According to r²SCAN, WNi3Cu2 [Cm] has an enthalpy of formation of 0.0 eV per atom.
According to r2SCAN+rVV10, B₃Se [P3̄m1, trigonal] has a total magnetic moment per atom of 0.0 μB per atom.
At the the RPA on the spins' coupling (on r2SCAN+U's orbitals) level, Ga₂Mo₄O₉ [P3̄c1, trigonal] shows a RPA ferromagnetic stabilization energy of -417 meV per magnetic atom.
According to r2SCAN+rVV10, Mo₆SSe₅Sr [Pm, monoclinic] has a shear modulus of elasticity of 29 GPa and a Young's modulus (Y) of 74 GPa.